Simulation summary

| formula | case | functional | result |
|---|---|---|---|
| [Ti(C5H8NO2)(OH)3(H2O)] in water | distorted octahedral, singlet, ligand bound by 1 amine N and 1 carboxyl O; ligand, in any protonation state: L-prolinate | B3LYP-D4/C-PCM with no outer waters | Ti-O(carboxy) bond length 2.018 angstrom; bond length d(Ti–N) to the amine donor 2.252 angstrom; smallest Ti–O bond length to a hydroxido ligand 1.835 angstrom; max. titanium–hydroxide bond length r(Ti–OH) 1.855 angstrom; titanium–water bond length 2.306 angstrom |
| [Ti(C8H5O4)(OH)3(H2O)2] in water | distorted octahedral, singlet, ligand bound by 1 carboxyl O, protonated at carboxyl O; ligand, in any protonation state: phthalate | B3LYP-D4/C-PCM with no outer waters | Ti-O(carboxy) bond length 2.061 angstrom; smallest Ti–O bond length to a hydroxido ligand 1.809 angstrom; max. titanium–hydroxide bond length r(Ti–OH) 1.845 angstrom; minimum Ti–O(H2O) bond distance 2.239 angstrom; largest Ti–Ow bond distance 2.247 angstrom |
| TiO(C2H2O4)(H2O)4²⁺ (aq) | distorted octahedral, singlet, ligand bound by 1 carboxyl O, protonated at carboxyl O ×2; ligand, in any protonation state: oxalate | B3LYP-D4/C-PCM with no outer waters | Ti-O(carboxy) bond length 2.446 angstrom; Ti–O(oxido) bond length 1.608 angstrom; minimum Ti–O(H2O) bond distance 2.039 angstrom; largest Ti–Ow bond distance 2.089 angstrom |